Computed values

r²SCAN gives TaVCrRu [P4mm, tetragonal] a color coordinate L* of 81, an a* value of 0.00, a yellowness (b*) of 2 and a metric chroma C*_ab of 2.
r²SCAN gives Ba3Zn3Ga2 [Cmcm] a color coordinate L* of 73, an a* value of -3, a yellowness (b*) of 0.00 and a metric chroma C*_ab of 3.
r2SCAN+rVV10 gives LaMgBi2 [P4/nmm, tetragonal] a color coordinate L* of 72, an a* value of -4, a yellowness (b*) of -6 and a metric chroma C*_ab of 7.
r²SCAN predicts that ordered YGe0.25Si0.75 [Pmm2, orthorhombic] has a color coordinate L* of 70, an a* value of 2, a yellowness (b*) of -4 and a metric chroma C*_ab of 4.
r²SCAN predicts that PdSbAs2 [C2/m, monoclinic] has a color coordinate L* of 81, an a* value of 0.00, a yellowness (b*) of -3 and a metric chroma C*_ab of 3.
r²SCAN predicts that TiW [Fd-3m, cubic] has a color coordinate L* of 76, an a* value of 2, a yellowness (b*) of 3 and a metric chroma C*_ab of 3.
r²SCAN gives TaRhIr [P63/mmc, hexagonal] a color coordinate L* of 80, an a* value of -3, a yellowness (b*) of 2 and a metric chroma C*_ab of 4.
r2SCAN+rVV10 gives CaLa3S4 [Pm-3m, cubic] a color coordinate L* of 50, an a* value of 21, a yellowness (b*) of 15 and a metric chroma C*_ab of 25.
r²SCAN gives SrAuSn3 [Cmmm] a color coordinate L* of 81, an a* value of 0.00, a yellowness (b*) of 6 and a metric chroma C*_ab of 6.
r²SCAN gives Sc4PdGa2Al [R-3m, rhombohedral] a color coordinate L* of 76, an a* value of 0.00, a yellowness (b*) of 4 and a metric chroma C*_ab of 4.
r²SCAN gives CaAc2Si2 [P4/mbm, tetragonal] a color coordinate L* of 76, an a* value of 3, a yellowness (b*) of 6 and a metric chroma C*_ab of 7.
r²SCAN gives MnCoNiGa [F-43m, cubic] a color coordinate L* of 78, an a* value of -6, a yellowness (b*) of 13 and a metric chroma C*_ab of 14.
r²SCAN gives Zn2InGa6 [C2/m, monoclinic] a color coordinate L* of 94, an a* value of 0.00, a yellowness (b*) of 0.00 and a metric chroma C*_ab of 0.00.
r²SCAN gives Nb6IrGa [Pm-3, cubic] a color coordinate L* of 84, an a* value of 2, a yellowness (b*) of 3 and a metric chroma C*_ab of 3.
r²SCAN gives Y2Pd2In3 [C2/m] a color coordinate L* of 78, an a* value of -2, a yellowness (b*) of 5 and a metric chroma C*_ab of 6.
r²SCAN predicts that CaIr2Al9 [I41/amd] has a color coordinate L* of 81, an a* value of -2, a yellowness (b*) of 2 and a metric chroma C*_ab of 3.
r²SCAN gives Au12Ge [Im-3, cubic] a color coordinate L* of 84, an a* value of -1, a yellowness (b*) of 4 and a metric chroma C*_ab of 4.
r2SCAN+U predicts that BaYMn2O5 [P4/nmm, tetragonal] has a color coordinate L* of 41, an a* value of -2, a yellowness (b*) of -3 and a metric chroma C*_ab of 3.
r²SCAN predicts that MgZr3Ru2 [P4/mmm] has a color coordinate L* of 79, an a* value of 2, a yellowness (b*) of 8 and a metric chroma C*_ab of 9.
r²SCAN gives V2FeNi [P4/mmm] a color coordinate L* of 78, an a* value of 1, a yellowness (b*) of 2 and a metric chroma C*_ab of 2.
r²SCAN gives Sr2Pt4Zn3In [P-4m2, tetragonal] a color coordinate L* of 83, an a* value of 0.00, a yellowness (b*) of 8 and a metric chroma C*_ab of 8.
r²SCAN gives SrSc2Pt3 [P4/mmm] a color coordinate L* of 80, an a* value of 0.00, a yellowness (b*) of 15 and a metric chroma C*_ab of 15.
r²SCAN gives ordered Zr0.25Ti0.75Ni3 [P4/mmm, tetragonal] a color coordinate L* of 85, an a* value of 3, a yellowness (b*) of -2 and a metric chroma C*_ab of 4.
r²SCAN predicts that BaSrIn2Sn2 [P63/mmc, hexagonal] has a color coordinate L* of 75, an a* value of -1, a yellowness (b*) of -1 and a metric chroma C*_ab of 1.
r2SCAN+rVV10 gives Ag2PbPdBr8 [P2/m] a color coordinate L* of 56, an a* value of 7, a yellowness (b*) of 24 and a metric chroma C*_ab of 25.
r²SCAN predicts that ScTiB4 [Immm] has a color coordinate L* of 75, an a* value of -3, a yellowness (b*) of 1 and a metric chroma C*_ab of 3.
r²SCAN gives Sr2IrZn3Ge4 [P-4m2] a color coordinate L* of 74, an a* value of 6, a yellowness (b*) of -6 and a metric chroma C*_ab of 9.
r²SCAN gives Y2PtN2 [I4/mmm, tetragonal] a color coordinate L* of 69, an a* value of 4, a yellowness (b*) of 23 and a metric chroma C*_ab of 23.
r²SCAN predicts that ZnSc6Se5 [C2/m, monoclinic] has a color coordinate L* of 68, an a* value of 4, a yellowness (b*) of 11 and a metric chroma C*_ab of 12.
r²SCAN predicts that Pd8SbSe2 [C2/m] has a color coordinate L* of 79, an a* value of 1, a yellowness (b*) of 5 and a metric chroma C*_ab of 6.
r²SCAN gives K3Au5In [Imma, orthorhombic] a color coordinate L* of 78, an a* value of 1, a yellowness (b*) of 1 and a metric chroma C*_ab of 1.
r²SCAN predicts that Ti3InN [Cmcm, orthorhombic] has a color coordinate L* of 76, an a* value of -1, a yellowness (b*) of 4 and a metric chroma C*_ab of 4.